First-principles data

formula  case  functional  remark  result
a-InGaZnO (In:Ga:Zn = 5:1:3)  O atom (neighbours Zn at 1.84 Å (which has 4 O), In at 2.07 Å (5 O), In at 2.12 Å (5 O); 3.06 Å from the defect) at an O vacancy holding one H (charge +1; as H on metal; the missing O was bonded to 3 In and 1 Zn; nearest metals In at 1.9 Å, In at 2.5 Å, In at 2.5 Å, Zn at 2.6 Å and In at 3.3 Å)  r²SCAN  such values missed their lab check; a learned potential made the glass; includes a lasting rearrangement of the glass  quadrupole coupling C_Q of ¹⁷O 5.13 MHz; field-gradient asymmetry η 0.28
amorphous In-Zn oxide (In:Zn = 1:3)  O atom (neighbours Zn at 1.93 Å (which has 4 O), Zn at 2.08 Å (4 O), In at 2.13 Å (4 O), In at 2.48 Å (6 O); 1.81 Å from the defect) at an O vacancy (charge +2; the missing O was bonded to 4 In; nearest metals In at 2.2 Å, In at 2.5 Å, In at 2.6 Å, In at 2.6 Å and Zn at 2.9 Å)  LAK on r2SCAN geometries  such values missed their lab check; a learned potential made the glass  quadrupole coupling C_Q of ¹⁷O -2.01 MHz; field-gradient asymmetry η 0.39
amorphous InGaZnO4 (cooled at 3 K/ps)  O atom (bonded to 1 In and 3 Ga; 3.10 Å from the defect) at an O vacancy (charge 0; the missing O was bonded to 3 In and 1 Zn; nearest metals In at 1.4 Å, In at 2.0 Å, In at 2.7 Å, Zn at 2.7 Å and Ga at 3.1 Å)  HSE06 on r2SCAN geometries  such values missed their lab check; a learned potential made the glass; it may ionize in a larger cell  quadrupole coupling C_Q of ¹⁷O 2.73 MHz
amorphous oxide of In and Ga in the atomic ratio 3:1  O atom (bonded to 3 In; to 4 In without the defect; 3.39 Å from the defect) at an O vacancy holding one H (charge -1; as H on metal; the missing O was bonded to 3 In and 1 Ga; nearest metals In at 2.1 Å, Ga at 2.2 Å, In at 2.5 Å, In at 2.7 Å and In at 3.7 Å)  r²SCAN  such values missed their lab check; a learned potential made the glass; it may ionize in a larger cell; metals trap two of the electrons, and in HSE06 such forms are almost never as stable as charge +1  quadrupole coupling C_Q of ¹⁷O 4.66 MHz; field-gradient asymmetry η 0.66
a-InGaZnO (In:Ga:Zn = 2:3:1)  O atom (bonded to 1 In and 2 Ga at 1.84 to 2.21 Å), no defects, quench #2  LAK on r2SCAN geometries  such values missed their lab check; a learned potential made the glass  quadrupole coupling C_Q of ¹⁷O 4.47 MHz
amorphous Ga-Zn oxide (Ga:Zn = 1:5)  O atom (neighbours Zn at 1.83 Å (which has 4 O), Zn at 1.90 Å (4 O), Zn at 1.90 Å (4 O); 3.15 Å from the defect) at an O vacancy (charge 0; the missing O was bonded to 4 Zn; nearest metals Zn at 1.4 Å, Zn at 1.9 Å, Zn at 1.9 Å, Ga at 3.3 Å and Zn at 3.5 Å)  LAK on r2SCAN geometries  such values missed their lab check; a learned potential made the glass  quadrupole coupling C_Q of ¹⁷O 4.13 MHz; field-gradient asymmetry η 0.45
a-InGaZnO (In:Ga:Zn = 2:2:1)  O atom (of a hydroxyl; neighbours Zn at 2.04 Å (which has 5 O), In at 2.23 Å (6 O), In at 2.38 Å (7 O); H at 0.970 Å; 0.97 Å from the defect) at interstitial H (charge +1; as a hydroxyl; nearest metals In at 2.5 Å, In at 2.7 Å, In at 2.7 Å, In at 2.7 Å and Zn at 2.7 Å)  HSE06 on r2SCAN geometries  such values missed their lab check; a learned potential made the glass; includes a lasting rearrangement of the glass  quadrupole coupling C_Q of ¹⁷O -6.82 MHz; field-gradient asymmetry η 0.24
a-InGaZnO (In:Ga:Zn = 3:1:2)  O atom (bonded to 3 In and 1 Zn; 3.63 Å from the defect) at an O vacancy holding one H (charge +1; as H on metal; the missing O was bonded to 1 In and 3 Zn; nearest metals Zn at 2.0 Å, In at 2.1 Å, Zn at 2.4 Å, Zn at 2.5 Å and Zn at 3.4 Å)  r²SCAN  such values missed their lab check; a learned potential made the glass  quadrupole coupling C_Q of ¹⁷O 1.19 MHz; field-gradient asymmetry η 0.81